Simulation summary

α-cristobalite SiO2(101) with 4.9 single silanols per nm², surface O atom (bonded to Si, and to Si of the adsorbate; 0.3 Å below the adsorbate-free surface's top heavy atom) beside the adsorbed product of the step O-H* + SiH2(NHtBu)2 → O-SiH2(NHtBu)* + tBuNH2, coverage 0.61 per nm² by HSE06 ΔSCF on r2SCAN+rVV10 geometries (remark: its lab check passed, but had no case like this; the product may have lower forms) -> E<sub>B</sub>(O 1s) (adsorbate-free surface E<sub>vac</sub> = 0, calibrated to one experimental line) 537.85 eV, E<sub>B</sub>(O 1s) − E<sub>B</sub>(substrate O 1s) -0.10 eV
amorphous Al2O3 with 7.2 OH per nm², surface O atom (bonded to H and 2 Al; donating an H bond to O; 2.5 Å below the adsorbate-free surface's top heavy atom) beside intact adsorbed SiH2Cl2, coverage 0.90 per nm² by HSE06 ΔSCF on r2SCAN+rVV10 geometries (remark: its lab check passed, but had no case like this; one small patch, and a learned potential made the glass; the surface is metastable, as it has a lower form; a bond of the surface opens) -> E<sub>B</sub>(O 1s) (adsorbate-free surface E<sub>vac</sub> = 0, calibrated to one experimental line) 537.95 eV, E<sub>B</sub>(O 1s) − E<sub>B</sub>(substrate O 1s) 1.96 eV
bare monoclinic HfO2(-111), surface O atom (bonded to H and 2 Hf; 0.1 Å above the adsorbate-free surface's top heavy atom) beside reacted acetylacetone (enol) (split into C5H7O2 (on Hf) and H (on O)), coverage 0.76 per nm² by PBEsol ΔSCF on r2SCAN+rVV10 geometries (remark: its lab check passed, but had no case like this; other products may be lower) -> E<sub>B</sub>(O 1s) (adsorbate-free surface E<sub>vac</sub> = 0, calibrated to one experimental line) 537.03 eV, E<sub>B</sub>(O 1s) − E<sub>B</sub>(substrate O 1s) 1.38 eV